PBE gives MgO2 [Pa-3] (-0.5% biaxial strain in the (110) plane) a V/N of 9.8 Å³/atom.

PET-MAD-S 1.6 (machine-learned potential) predicts that TiSi2O6 [C2, No. 5] has a V/N of 14.4 Å³/atom.